DFT results

Sr3(BO3)P (space group P63/mmc), (10-11) surface, ending in half a plane of P over Sr, from the bulk band edges / DFT (r2SCAN) / ionization potential: 2.96 eV